| formula | symmetry | functional | remark | result |
|---|---|---|---|---|
| TiAl2 | Cmmm | r²SCAN+rVV10 | - | density of states within about 0.2 eV of the Fermi level 0.402 states/eV per atom; Drude plasma energy (mean over directions) 3.561 eV; resistivity times mean free path, ρλ (mean over directions) 19.48 10⁻¹⁶ Ω m² |
| HfAgCuIn | F-43m | SCAN | - | density of states within about 0.2 eV of the Fermi level 0.314 states/eV per atom; mean Fermi velocity 7.697 10⁵ m/s |
| Sc2CuGa3 | P3m1 | r²SCAN+SOC | - | density of states within about 0.2 eV of the Fermi level 0.198 states/eV per atom |
| SbTe5 | P2/m | HSEsol | doubtful: the k-mesh, or the interpolation on it, may be too coarse | density of states within about 0.2 eV of the Fermi level 0.349 states/eV per atom |
| WAl2 | Cmcm | LDA (VWN) | - | density of states within about 0.2 eV of the Fermi level 0.270 states/eV per atom |
| TiNbGeC | P6_3mc | DFT-LDA | - | density of states within about 0.2 eV of the Fermi level 0.497 states/eV per atom |
| BaLaSi2 | Cmcm | r²SCAN | - | density of states within about 0.2 eV of the Fermi level 0.666 states/eV per atom |
| Zr2Co2Ni | Immm | GGA-PBEsol | - | density of states within about 0.2 eV of the Fermi level 1.158 states/eV per atom; shear modulus (Hill average) 35.58 GPa; Young's modulus (Hill average) 100.0 GPa; Poisson's ratio (Hill average) 0.405; longitudinal speed of sound in a polycrystal 5.234 km/s; transverse speed of sound in a polycrystal 2.088 km/s |